First-principles data

We ran r2SCAN on Li3TcO5 (space group P-1) and found that its formation energy is -1.89 eV per atom.
When TlBa2BiTe4 (thallium barium bismuth telluride) (space group Cmmm) is calculated with r2SCAN, the formation energy is -1.20 eV per atom.
We ran PBE on TiFeCo2Al2 (space group P-3m1) and found that its formation energy is -0.56 eV per atom.
We ran LDA on Li3BN2 (space group P21/c) (compare: elements) and found that its band gap calculated within the local density approximation is 3.44 eV.
We ran r2SCAN+D4 on (C2H4O)(Br2) (space group Cmcm) and found that its formation energy is -0.15 eV per atom.
When barium hexachloroplatinate(IV) (space group F-43m) is calculated with r2SCAN, the mean atomic volume is 28.0 Å³/atom.
We ran r2SCAN on MnVO3 (manganese vanadium oxide) (space group R-3) and found that its calculated smallest valence-to-conduction band separation at the same k-point is 0.71 eV.
We ran r2SCAN on LiRuGe (lithium ruthenium germanide) (space group Cmcm) (metal: Li) and found that its lower limit of the electrochemical stability window vs. Li is 0.40 V, its Li capacity of the first reduction step is 74 mAh/g, its oxidative decomposition voltage relative to lithium metal is 0.40 V and its Li capacity of the first oxidation step is 74 mAh/g.
When Rb2AgAuI6 (rubidium silver gold iodide) (space group P21/c) is calculated with r2SCAN+rVV10, the mass per unit volume is 5.24 g/cc, the energy above the lowest-energy combination of other phases is 0 meV per atom and the E_coh is 2.52 eV per atom.
We ran r2SCAN+rVV10 on Rb2Tl2Al3F13 (rubidium thallium aluminum fluoride) (space group C2/m) and found that its mean atomic volume is 14.9 Å³/atom.
We ran r2SCAN on Os2SiB2 (space group Cmmm) and found that its magnetic moment is 0.00 μB per atom.
When ThIn intermetallic (space group Pbcm) is calculated with r2SCAN, the formation energy is -0.42 eV per atom.